* LiAgFeF6 (C2): r²SCAN+U V/N 12.9 Å³ per atom
* CoPt3O4 (C2/m): r²SCAN+U (remark: the magnetic order is undecided) maximum local magnetic moment 2.56 Bohr magnetons, saturation magnetisation μ_0M_s 0.00 T, unsigned degree of spin polarisation at E_F 0.0 %, min(E_non-FM) − E_FM -4 meV per magnetic atom
* Rb2(OH)Br (P21/m, monoclinic): r²SCAN+rVV10 volumetric mass density 3.49 g/cm^3, formation energy ΔE_cp relative to the most competing phases 9 meV per atom, cohesion energy 3.32 eV per atom
* Ti3N (P6322, hexagonal): DFT (PBE) V/N 13.9 Å³ per atom
* MgVF4 (I41md, tetragonal): r²SCAN+U magnetization M 0.00 μB per atom
* SrRu2O6 (P-31m, trigonal), u: 5.0, j: 0.89, double counting: following, kelvin: 600: PBEsol+DMFT at 600 K with U = 5 eV and J = 0.89 eV minimum of the magnetic-ion character at the VBM and at the CBM (DMFT, 0 if gapless or if the gap is set by a wide band) 54 %
* PClF2 (P-1, triclinic): r²SCAN+D4 volumetric mass density 1.95 g/cm^3, formation energy ΔE_cp relative to the most competing phases 51 meV per atom
* Li4Cd5Bi5 (R3m, rhombohedral): r²SCAN+rVV10 V/N 27.8 Å³ per atom